Crystal, Case, Method, Remark, Chain tilt angle from the surface normal [°]
(111) face of bare nickel, "ordered monolayer of the phosphonic acid C18H39O3P (R-PO(OH)2 → RPO3H* + ½ H2, R = octadecyl), 3.21 molecules per nm², 1 per cell", rev-vdW-DF2, this kind of calculation missed its lab check; such tilts were far too large, 56